magnesium tellurite molybdate (space group P2_12_12) was studied in r²SCAN+rVV10, where its magnitude of the Mo quadrupole coupling constant equals 5.05 MHz, its highest nuclear quadrupole resonance frequency of molybdenum equals 1.43 MHz, its EFG tensor eigenvalue Vzz for Te equals -52.3 ×10²¹ V/m² and its quadrupole asymmetry parameter for tellurium equals 0.66.

KTl2BiI6 (space group R3) was studied in r²SCAN+rVV10, where its magnitude of the Bi quadrupole coupling constant equals 6.92 MHz and its highest nuclear quadrupole resonance frequency of bismuth equals 1.15 MHz.

Within r²SCAN+U, Li3Cr3GeO8 (space group R-3m) is found to have a magnitude of the Cr quadrupole coupling constant of 5.30 MHz, a highest nuclear quadrupole resonance frequency of chromium of 2.76 MHz, an EFG tensor eigenvalue Vzz for Ge of 2.07 ×10²¹ V/m², a quadrupole asymmetry parameter for germanium of 0.04, a magnitude of the Ge quadrupole coupling constant of 9.80 MHz and a highest nuclear quadrupole resonance frequency of germanium of 1.63 MHz.

K2NiRhF6 (space group I4/mmm) was studied in r²SCAN+U, where its magnitude of the Ni quadrupole coupling constant equals 18.2 MHz, its highest nuclear quadrupole resonance frequency of nickel equals 9.11 MHz, its EFG tensor eigenvalue Vzz for Rh equals -16.2 ×10²¹ V/m² and its quadrupole asymmetry parameter for rhodium equals 0.00.